Simulation summary

defect chalcopyrite CdGa2Te4 in I-4, tetragonal; r2SCAN+rVV10; lattice thermal conductivity along the a axis at 300 K from the Boltzmann transport equation with r2SCAN 3.32 W m⁻¹ K⁻¹; κ_lat,b (300 K, BTE, r2SCAN) 3.32 W m⁻¹ K⁻¹; κ_L along c at 300 K (r2SCAN-BTE) 3.84 W m⁻¹ K⁻¹; phonon mean free path at 50% cumulative lattice thermal conductivity at 300 K (BTE, r2SCAN) 76.8 nm; isotope-pure κ_ph at T = 300 K, averaged over directions (BTE, r2SCAN) 3.55 W m⁻¹ K⁻¹; 4ph scattering rate Γ_4ph normalised by the total rate for heat-carrying modes at 300 K (BTE with r2SCAN force constants) 10.0 %
Ag1 Ga1 S1 Te1 in Cc, monoclinic; r2SCAN+rVV10; lattice thermal conductivity along the a axis at 300 K from the Boltzmann transport equation with r2SCAN 0.88 W m⁻¹ K⁻¹; κ_lat,b (300 K, BTE, r2SCAN) 0.83 W m⁻¹ K⁻¹; κ_L along c at 300 K (r2SCAN-BTE) 1.08 W m⁻¹ K⁻¹; phonon mean free path at 50% cumulative lattice thermal conductivity at 300 K (BTE, r2SCAN) 15.8 nm; isotope-pure κ_ph at T = 300 K, averaged over directions (BTE, r2SCAN) 0.91 W m⁻¹ K⁻¹; 4ph scattering rate Γ_4ph normalised by the total rate for heat-carrying modes at 300 K (BTE with r2SCAN force constants) 24.6 %
Cd1 Mg4 S5 in I-4m2, tetragonal; r2SCAN; lattice thermal conductivity along the a axis at 300 K from the Boltzmann transport equation with r2SCAN 15.07 W m⁻¹ K⁻¹; κ_lat,b (300 K, BTE, r2SCAN) 15.07 W m⁻¹ K⁻¹; κ_L along c at 300 K (r2SCAN-BTE) 5.95 W m⁻¹ K⁻¹; phonon mean free path at 50% cumulative lattice thermal conductivity at 300 K (BTE, r2SCAN) 37.2 nm; isotope-pure κ_ph at T = 300 K, averaged over directions (BTE, r2SCAN) 12.52 W m⁻¹ K⁻¹; 4ph scattering rate Γ_4ph normalised by the total rate for heat-carrying modes at 300 K (BTE with r2SCAN force constants) 12.8 %
Br1 I2 La1 in Cmcm, orthorhombic; r2SCAN+rVV10; lattice thermal conductivity along the a axis at 300 K from the Boltzmann transport equation with r2SCAN 2.48 W m⁻¹ K⁻¹; κ_lat,b (300 K, BTE, r2SCAN) 0.62 W m⁻¹ K⁻¹; κ_L along c at 300 K (r2SCAN-BTE) 2.33 W m⁻¹ K⁻¹; phonon mean free path at 50% cumulative lattice thermal conductivity at 300 K (BTE, r2SCAN) 15.6 nm; isotope-pure κ_ph at T = 300 K, averaged over directions (BTE, r2SCAN) 1.81 W m⁻¹ K⁻¹; 4ph scattering rate Γ_4ph normalised by the total rate for heat-carrying modes at 300 K (BTE with r2SCAN force constants) 8.3 %
Sc2SiO5 in P21/c; r2SCAN; lattice thermal conductivity along the a axis at 300 K from the Boltzmann transport equation with r2SCAN 4.71 W m⁻¹ K⁻¹; κ_lat,b (300 K, BTE, r2SCAN) 7.28 W m⁻¹ K⁻¹; κ_L along c at 300 K (r2SCAN-BTE) 4.42 W m⁻¹ K⁻¹; phonon mean free path at 50% cumulative lattice thermal conductivity at 300 K (BTE, r2SCAN) 42.9 nm; isotope-pure κ_ph at T = 300 K, averaged over directions (BTE, r2SCAN) 5.52 W m⁻¹ K⁻¹; 4ph scattering rate Γ_4ph normalised by the total rate for heat-carrying modes at 300 K (BTE with r2SCAN force constants) 9.2 % [lab value: Sc2SiO5 (monoclinic C2/c): thermal conductivity 7.5 W/(m K) (single crystal, 303 K, undoped)]
Cu2 In2 S3 Te1 in C2, monoclinic; r2SCAN+rVV10; lattice thermal conductivity along the a axis at 300 K from the Boltzmann transport equation with r2SCAN 6.58 W m⁻¹ K⁻¹; κ_lat,b (300 K, BTE, r2SCAN) 6.18 W m⁻¹ K⁻¹; κ_L along c at 300 K (r2SCAN-BTE) 6.77 W m⁻¹ K⁻¹; phonon mean free path at 50% cumulative lattice thermal conductivity at 300 K (BTE, r2SCAN) 138.2 nm; isotope-pure κ_ph at T = 300 K, averaged over directions (BTE, r2SCAN) 6.47 W m⁻¹ K⁻¹; 4ph scattering rate Γ_4ph normalised by the total rate for heat-carrying modes at 300 K (BTE with r2SCAN force constants) 16.7 %
Cu2 Se4 W1 in I-42m, tetragonal; r2SCAN+rVV10; lattice thermal conductivity along the a axis at 300 K from the Boltzmann transport equation with r2SCAN 6.24 W m⁻¹ K⁻¹; κ_lat,b (300 K, BTE, r2SCAN) 6.24 W m⁻¹ K⁻¹; κ_L along c at 300 K (r2SCAN-BTE) 1.33 W m⁻¹ K⁻¹; phonon mean free path at 50% cumulative lattice thermal conductivity at 300 K (BTE, r2SCAN) 48.4 nm; isotope-pure κ_ph at T = 300 K, averaged over directions (BTE, r2SCAN) 4.69 W m⁻¹ K⁻¹; 4ph scattering rate Γ_4ph normalised by the total rate for heat-carrying modes at 300 K (BTE with r2SCAN force constants) 11.0 %
MgZrO3 in R3c; r2SCAN; lattice thermal conductivity along the a axis at 300 K from the Boltzmann transport equation with r2SCAN 10.27 W m⁻¹ K⁻¹; κ_lat,b (300 K, BTE, r2SCAN) 10.27 W m⁻¹ K⁻¹; κ_L along c at 300 K (r2SCAN-BTE) 11.26 W m⁻¹ K⁻¹; phonon mean free path at 50% cumulative lattice thermal conductivity at 300 K (BTE, r2SCAN) 50.5 nm; isotope-pure κ_ph at T = 300 K, averaged over directions (BTE, r2SCAN) 10.75 W m⁻¹ K⁻¹; 4ph scattering rate Γ_4ph normalised by the total rate for heat-carrying modes at 300 K (BTE with r2SCAN force constants) 3.0 %
HfSnO4 in Cmmm; r2SCAN; lattice thermal conductivity along the a axis at 300 K from the Boltzmann transport equation with r2SCAN 27.15 W m⁻¹ K⁻¹; κ_lat,b (300 K, BTE, r2SCAN) 25.41 W m⁻¹ K⁻¹; κ_L along c at 300 K (r2SCAN-BTE) 46.82 W m⁻¹ K⁻¹; phonon mean free path at 50% cumulative lattice thermal conductivity at 300 K (BTE, r2SCAN) 75.9 nm; isotope-pure κ_ph at T = 300 K, averaged over directions (BTE, r2SCAN) 33.76 W m⁻¹ K⁻¹; 4ph scattering rate Γ_4ph normalised by the total rate for heat-carrying modes at 300 K (BTE with r2SCAN force constants) 4.0 %
CuAu-ordered GaAlAs2 in P-4m2; r2SCAN+rVV10; lattice thermal conductivity along the a axis at 300 K from the Boltzmann transport equation with r2SCAN 45.30 W m⁻¹ K⁻¹; κ_lat,b (300 K, BTE, r2SCAN) 45.30 W m⁻¹ K⁻¹; κ_L along c at 300 K (r2SCAN-BTE) 39.51 W m⁻¹ K⁻¹; phonon mean free path at 50% cumulative lattice thermal conductivity at 300 K (BTE, r2SCAN) 268.2 nm; isotope-pure κ_ph at T = 300 K, averaged over directions (BTE, r2SCAN) 44.15 W m⁻¹ K⁻¹; 4ph scattering rate Γ_4ph normalised by the total rate for heat-carrying modes at 300 K (BTE with r2SCAN force constants) 10.3 % [lab value: Al0.5Ga0.5As (alloy, F-43m): thermal conductivity 11 W/(m K) (alloy)]
Ca1 Mg1 S2 in R-3m, rhombohedral; r2SCAN; lattice thermal conductivity along the a axis at 300 K from the Boltzmann transport equation with r2SCAN 8.93 W m⁻¹ K⁻¹; κ_lat,b (300 K, BTE, r2SCAN) 8.93 W m⁻¹ K⁻¹; κ_L along c at 300 K (r2SCAN-BTE) 10.47 W m⁻¹ K⁻¹; phonon mean free path at 50% cumulative lattice thermal conductivity at 300 K (BTE, r2SCAN) 15.0 nm; isotope-pure κ_ph at T = 300 K, averaged over directions (BTE, r2SCAN) 9.81 W m⁻¹ K⁻¹; r2SCAN four-phonon scattering fraction for heat-carrying modes at 300 K 18.3 %
Cu2Al2Te3Se in C2; r2SCAN+rVV10; lattice thermal conductivity along the a axis at 300 K from the Boltzmann transport equation with r2SCAN 8.66 W m⁻¹ K⁻¹; κ_lat,b (300 K, BTE, r2SCAN) 8.02 W m⁻¹ K⁻¹; κ_L along c at 300 K (r2SCAN-BTE) 8.49 W m⁻¹ K⁻¹; phonon mean free path at 50% cumulative lattice thermal conductivity at 300 K (BTE, r2SCAN) 152.8 nm; isotope-pure κ_ph at T = 300 K, averaged over directions (BTE, r2SCAN) 8.57 W m⁻¹ K⁻¹; 4ph scattering rate Γ_4ph normalised by the total rate for heat-carrying modes at 300 K (BTE with r2SCAN force constants) 14.8 %